We ran rev-vdW-DF2//r2SCAN+rVV10 on the reaction HfCl3* + F* → Hf vacancy + HfFCl3(g) at a top Hf atom (originally bonded to 6 F; already out on the surface, 6.3 Å from its lattice site) on fluorinated (-111)-oriented slab of monoclinic HfO$_{2}$ with 18.3 × 10¹⁴ fluorine atoms per cm² (1.31 nm² cell of a rebuilt version of the surface) (remark: not checked against measurements; the surface has many rebuilt forms, and lower ones may exist; the surface is metastable, as it has a lower form) and found that its desorption energy of the etching product is 1.87 eV. When Re diffusion by exchange with a vacancy in ruthenium monosilicide (space group Pm-3m) (Ru sublattice, paired with V_Ru, rich limits at the elemental references or the onset of spontaneous vacancy formation, other compounds not considered) is calculated with r2SCAN (remark: this method missed its lab check; diffusion in real samples may be far faster), the Ru-rich activation energy for diffusion via equilibrium vacancies is 5.65 eV and the Si-rich activation energy for diffusion via equilibrium vacancies is 5.38 eV. We ran HSE06 on the S$_{C}$-V$_{C}$ complex in 4H-silicon carbide (space group P6$_{3}$mc) (global-minimum configuration found for each charge state) (remark: not checked against measurements) and found that its minimum eigenvalue of the elastic dipole tensor P(q = +2), electron chemical potential at the VBM (positive for a defect that expands the host) is 4.0 eV, its P$_{2}$ (principal elastic dipole components ordered P$_{1}$ ≤ P$_{2}$ ≤ P$_{3}$, positive = expansive), q = +2, E$_{F}$ = E$_{VBM}$ is 5.6 eV and its maximum eigenvalue of the elastic dipole tensor P$_{ij}$ for q = +2 and E$_{F}$ = E$_{VBM}$ (positive = expansive) is 23.6 eV. When Os$_{In}$ in bixbyite indium oxide (space group Ia-3) (charge +2, spin 3/2, on the In site with 6 O at a mean 2.18 Å, about S6 symmetry, nucleus: In with 6 O at 2.11 to 2.24 Å, 3.86 Å from the atom with the most spin, mean of 6 alike) is calculated with DD-PBE0 on HSE06 geometries (remark: the isotropic part lacks core polarization), the isotropic hyperfine coupling constant a$_{iso}$ for ¹¹⁵In is 9.31 MHz and the ¹¹⁵In anisotropic HF coupling A$_{aniso}$ (A∥ = A$_{iso}$ + 2A_aniso) is 0.79 MHz. When the reaction Sc(acac)3* → Sc(CH3C(O)CHC(CH2)O)(acac)2* + H* on Al/Sc-terminated Al3Sc(111) precovered with 10.3 Sc per nm² (2.03 nm² cell, acac: acetylacetonate) is calculated with harmonic transition-state theory on RPBE//rev-vdW-DF2 (remark: the surface itself rearranges; may be too fast, as any rise to the separated fragments isn't counted), the reactive sticking coefficient at 300 °C (log10) is 0.0. When N$_{i}$ in m-zirconia (total magnetic moment 1 μB for q = +4 and 0 μB for q = +3, metastable configuration at q = +3) is calculated with HISS (remark: one charge is never the lowest (negative U); such barriers missed their lab check, and real ones can be far lower), the classical barrier for electron capture at charge state +4 (configuration-coordinate diagram) is 1.51 eV and the Marcus electron-capture barrier, q = +4 is 1.14 eV. When the reaction Ru(tmm)(CO)3* → Ru(CH2C(CH)CH2)(CO)3* + H* on Al/Ru-terminated RuAl(110) (tmm: trimethylenemethane) is calculated with optB88-vdW//rev-vdW-DF2 (remark: the same calculation in rev-vdW-DF2 missed its lab check; a pose with a barely broken bond is lower), the forward barrier E$_{a}$,fwd, referenced to the adsorbed reactant is 0.40 eV. When N on O's site next to N on O's site in anatase TiO2 (space group I41/amd) (charge -1, spin 1/2, about C1 symmetry) is calculated with r2SCAN on HSE06 geometries (remark: this charge is never the stable one), the integrated spin density summed over all N sites is 0.86 electrons, the integrated spin density summed over all O sites is 0.17 electrons and the integrated spin density summed over all Ti sites is -0.04 electrons. When Co_i in amorphous MgAl$_{2}$O$_{4}$ (charge state q = +1, lowest-energy site per supercell, averaged over supercells) is calculated with r2SCAN (remark: this method missed its lab check; a learned potential made the glass), the minimum interatomic distance to Co is 2.02 Å. When an isolated nickel adatom on the (100) surface of copper subjected to 1.5% tensile biaxial strain is calculated with transition-state theory on RPBE with r2SCAN+rVV10's prefactor (remark: not checked against measurements), the rate constant k$_{hop}$(25 °C) per path, easiest direction is 0.29 s⁻¹, the rate constant k$_{hop}$(100 °C) per path, easiest direction is 120 s⁻¹, the rate constant k$_{hop}$(250 °C) per path, easiest direction is 120000 s⁻¹ and the rate constant k$_{hop}$(400 °C) per path, easiest direction is 5.6e+06 s⁻¹. We ran r2SCAN+rVV10 on the reaction F* + H* → HF(g) (recombinative desorption) at facing atoms of two dimer rows (Ge-F and Ge-H) on otherwise adsorbate-free Si(001)-(2×1) (2.36 nm² slab cell) (remark: this method missed its lab check on barriers; a state with two lone dangling bonds may have a lower, spin-polarized form) and found that its ΔE‡ is 1.89 eV and its E$_{b}$,rev referenced to the adsorbed products is 0.74 eV. We ran r2SCAN on a Ga atom (bonded to 4 O; 3.99 Å from the defect) at an O vacancy holding two H (charge +2; as one H on metal and a hydroxyl; the missing O was bonded to 2 In and 2 Zn; nearest metals In at 2.1 Å, In at 2.2 Å, Zn at 2.6 Å, Zn at 3.1 Å and Zn at 3.2 Å) in non-crystalline In–Ga–Zn oxide with [In]:[Ga]:[Zn] = 2:1:3 (remark: such values missed their lab check; a learned potential made the glass) and found that its ⁷¹Ga quadrupolar coupling constant C_Q is -15.6 MHz and its asymmetry parameter of the nuclear quadrupole interaction is 0.80. When the dissociation of adsorbed RhCl(CO)$_{2}$ into adsorbed Rh(CO)$_{2}$ and Cl on CH$_{3}$-precovered Rh(211) (7.5 CH$_{3}$ per nm²) (simulation cell of 1.07 nm² in the surface plane) is calculated with harmonic transition-state theory on optB88-vdW//rev-vdW-DF2 (remark: the same calculation in rev-vdW-DF2 missed its lab check on clean surfaces' barriers; the layer rearranges into a higher form than its reference, and a lower one may exist; the barrier may be too high, as the path starts above the reactants' lowest state; the saddle has no imaginary mode on a rigid slab; may be too fast, as any rise to the separated fragments isn't counted), the 200 °C forward rate constant, log10(k/s⁻¹) is 10.9, the 300 °C forward rate constant, log10(k/s⁻¹) is 11.2 and the 400 °C forward rate constant, log10(k/s⁻¹) is 11.4. When the first transition state in the aqueous cleavage of the Si-Si bond of SiH2(OH)-SiH3 (a cluster model of silicon) by water (helped by NH3) (3 further explicit waters, etchant at 1 mol/L, associative path; at this point: Si-O forms and H transfer) is calculated with ωB97M-V/SMD//B3LYP-D4, the Wiberg bond index (WBI) for the Si-Si bond to the departing group is 0.94, the partial charge on the central Si from IAO population analysis is 0.87 e, the IAO charge on the leaving Si is 0.28 e and the Wiberg bond index (WBI) for the incipient Si–O bond is 0.41. When SiHCl$_{2}$ adsorbed on Ni-terminated δ-Ni$_{2}$Si(100) (axes b < a < c) precovered with 2.9 PF$_{3}$ per nm² (simulation cell of 1.05 nm² in the surface plane) is calculated with r2SCAN+rVV10//rev-vdW-DF2 (remark: the same calculation in rev-vdW-DF2 missed its lab check on clean surfaces; the layer rearranges into a higher form than its reference, and a lower one may exist), the formation energy relative to HCl(g), SiH$_{4}$(g) and H$_{2}$(g) is -3.48 eV and the ΔE$_{ads}$ relative to the clean surface (positive = weaker adsorption) is 0.28 eV. When a single Ru adatom at a B step (with a triangular microfacet) of Os(0001) is calculated with PBEsol (remark: functionals disagree on its spin), the step-foot site energy referenced to the terrace is -0.735 eV. We ran PBEsol on HSE06 geometries on the O$_{P}$-H$_{i}$ complex in gallium phosphide (charge +1, spin 1/2, about Cs symmetry, nucleus: P with 4 Ga at 2.35 to 2.36 Å, 5.82 Å from the atom with the most spin, mean of 2 alike) (remark: this charge is never the stable one) and found that its integrated spin magnetization in the atom's Voronoi volume is 0.018 electrons. When the reaction O-H* + SiH3(NiPr2) → O-SiH3* + HNiPr2 (first ligand exchange) on hydroxylated hexagonal La$_{2}$O$_{3}$(0001) surface with 10.0 OH/nm² (1.20 nm² slab cell) is calculated with transition-state theory on HSE06-D3(BJ)//r2SCAN+rVV10 (remark: r2SCAN+rVV10 missed its lab check on barriers; a higher saddle may lie on the way), the base-10 logarithm of the rate constant (s⁻¹) at 100 °C, with the adsorbed state as the initial state is 10.4, the base-10 logarithm of the rate constant (s⁻¹) at 200 °C, with the adsorbed state as the initial state is 10.9, the base-10 logarithm of the rate constant (s⁻¹) at 300 °C, with the adsorbed state as the initial state is 11.2 and the base-10 logarithm of the rate constant (s⁻¹) at 400 °C, with the adsorbed state as the initial state is 11.5. When the band of the Si-O stretch of O bonded to Ga and Si (one mode per cell) at the reacting site before the step O-H* + O-Si(SiCl3)Cl2* → (O)2Si(SiCl3)Cl* + HCl (earlier: Si2Cl6 binds at O-H and loses Cl as HCl; SiCl3 = trichlorosilyl) on amorphous InGaZnO4 with 6.9 OH per nm² (1.2 nm² cell) is calculated with rev-vdW-DF2 (remark: one small patch, and a learned potential made the glass), the mean length of the bonds involved in the stretch is 1.605 Å. When the product complex for the gas-phase ligand-exchange reaction WH$_{3}$(O)F + AlH$_{3}$ → WH$_{4}$(O) + AlH$_{2}$F (multiplicity: singlet) is calculated with ωB97X-D3(BJ), the W–F distance (bond broken in the reaction) is 3.72 Å, the W-F Mayer bond order (bond broken by the reaction) is 0.00, the Al–H distance (bond broken in the reaction) is 3.33 Å, the Al-H Mayer bond order (bond broken by the reaction) is 0.00, the r_W–H (bond formed during the reaction) is 1.70 Å and the W–H Mayer BO (bond made in the reaction) is 0.96. When Cu diffusion along the coincidence interface between Ru (0001) and the N-terminated (111) face of TiN (16:13 surface unit cells, twist angle 13.9°, in-plane strain in TiN of 0.3% and 0.3%) is calculated with r2SCAN (remark: this method missed its lab check; an idealized interface; not relaxed in its magnetic state), the segregation energy, E$_{seg}$, with respect to the most stable bulk site in Ru (negative for attraction) is -0.79 eV. We ran RPBE//rev-vdW-DF2 on the reaction MoBr4* + SiH3* → MoBr3* + SiH3Br* on Si-terminated hexagonal MoSi2(10-11) (remark: this method puts whole depositions too far uphill; the surface itself rearranges) and found that its ΔE$_{r}$ (each adsorbed species calculated separately) is 0.13 eV. When ordered O-for-Ge substitution (1 per 16 Ge sites) in germanium (space group Fd-3m) (neutral Imm2 Ge$_{15}$O cell, (111)[11-2] shear, other stress components relaxed) is calculated with HSE06 on r2SCAN geometries (remark: not checked against measurements; a rough estimate, from a coarse k-mesh; the cell distorts with no load, and only one orientation of that was followed; earlier instabilities weren't tested), the theoretical strength in shear τ$_{th}$ (estimated at the strain of the r²SCAN stress peak) is 4.95 GPa. We ran harmonic transition-state theory on optB88-vdW//rev-vdW-DF2 on the surface reaction SiH$_{3}$N(CH$_{3}$)$_{2}$(ads) → SiH$_{2}$N(CH$_{3}$)$_{2}$(ads) + H(ads) on ScSi(010) with mixed Sc/Si termination (c < a < b) (remark: the same calculation in rev-vdW-DF2 missed its lab check on barriers; no saddle, as the path falls straight to the products) and found that its 200 °C forward rate constant, log10(k/s⁻¹) is 13.0, its 300 °C forward rate constant, log10(k/s⁻¹) is 13.1, its 400 °C forward rate constant, log10(k/s⁻¹) is 13.1, its lg(k$_{rev}$/s⁻¹) at 300 °C, site-normalised, unit coverages is 9.4 and its reactive sticking coefficient at 300 °C (log10) is 0.0. We ran rev-vdW-DF2 on SiCl$_{4}$ adsorbed on the O-precovered (12.1 nm⁻²), Si-terminated (112) surface of tetragonal WSi$_{2}$ (simulation cell of 1.24 nm² in the surface plane) (remark: the surface itself rearranges; may include a further rebuilding of the surface) and found that its net adsorbate charge (Bader partitioning of the electron density) is 0.02 e, its work function change upon adsorption, ΔΦ is -0.24 eV and its wavenumber of the stiffest harmonic adsorbate mode is 596 1/cm. When SiH$_{3}$SiHSiH$_{3}$ adsorbed on Si-terminated IrSi(011) (axes b < a < c) with 5.1 F per nm² adsorbed beforehand (simulation cell of 1.57 nm² in the surface plane) is calculated with rev-vdW-DF2 (remark: this method missed its lab check on clean surfaces; a bond is so stretched that an adsorbate may be little more than its pieces; an adsorbed state may be short-lived), the formation energy referenced to gas-phase SiH$_{4}$ and H$_{2}$ is -2.10 eV. When one impact of a neutral 35 eV Ar atom on two-dimensional WSe$_{2}$ monolayer (at normal incidence, aiming point 0.1 Å from the center of the largest gap between surface atoms, line of incidence 1.81 and 1.94 Å from two surface Se atoms, substrate at 0 K, depths relative to the highest substrate atom, positive into the substrate) is calculated with r2SCAN molecular dynamics (remark: one trajectory, not a mean), the ΔPE at 28.4 fs is 17.91 eV, the ΔPE at 36.9 fs is 18.23 eV, the ΔPE at 83.9 fs is 21.98 eV, the ΔPE at 186 fs is 22.03 eV, the ΔPE at 237.3 fs is 16.19 eV and the ΔPE at 265.1 fs is 4.52 eV. We ran LAK on r2SCAN geometries on an O atom (bonded to 1 In, 2 Ga and 1 Zn; 2.96 Å from the defect) at an O vacancy (charge 0; the missing O was bonded to 1 In and 2 Ga; nearest metals Ga at 1.7 Å, Ga at 1.8 Å, In at 2.6 Å, In at 3.2 Å and Zn at 3.5 Å) in non-crystalline In–Ga–Zn oxide with [In]:[Ga]:[Zn] = 2:3:1 (remark: such values missed their lab check; a learned potential made the glass) and found that its ¹⁷O QCC (C_Q) is 2.89 MHz. We ran RPBE//r2SCAN+rVV10 on the reaction Mg* + 2 F* + Hdmae(g) → Mg vacancy + MgF(dmae)(g) + HF(g) (dmae = 2-dimethylaminoethoxide) at a top Mg atom (originally bonded to 5 F) on MgF2(110) (1.58 nm² cell) (remark: r2SCAN+rVV10 missed its lab check on which materials etch) and found that its overall ΔE per removed atom is 4.39 eV. We ran PBEsol on Zn randomly substituted for Al in copper dialuminide (space group I4/mcm) (18% of Al sites, equivalent to 11.9 per 100 total lattice sites) and found that its root mean square deviation (RMSD) of atomic positions from the lattice sites is 0.03 Å and its peak principal strain w.r.t. the perfect crystal of equal volume, any cell, error up to 2 percentage points is 2.9 %. We ran PBEsol on the layered Ruddlesden-Popper perovskite Sr$_{4}$Ti$_{3}$O$_{10}$ ((001) film clamped to the lattice of LaNiO3, space group Cmce, the ideal Ruddlesden-Popper cell's axes a ≤ b) (remark: the same calculation in r2SCAN+rVV10 missed its lab check; the Ruddlesden-Popper cell can't hold tilts that may lower it; r2SCAN+rVV10 missed a lab check of how strain shifts anatase's soft mode) and found that its ω$_{soft}$ (E ∥ a) is 127 1/cm, its soft-mode wavenumber along b is 127 1/cm, its soft-mode wavenumber along c is 157 1/cm, its fraction of the a-axis ionic permittivity due to the soft mode is 0.15, its soft-mode fraction of the ionic dielectric constant along b is 0.15 and its soft-mode fraction of the ionic dielectric constant along c is 0.11. When polar orthorhombic (Pca21) HfO$_{2}$ with Ba on 3.12% of the cation sites and Mo on 3.12% of the cation sites (cell and ions relaxed to zero stress, single Hf$_{30}$BaMoO$_{64}$ SQS cell, single-domain state, 1 along the long axis, 3 along P measured from the fluorite phase) is calculated with r2SCAN (remark: not checked against measurements; uncertain, as one strain is very soft; functionals disagree widely), the piezoelectric coefficient d$_{33}$ is -2.2 pm/V.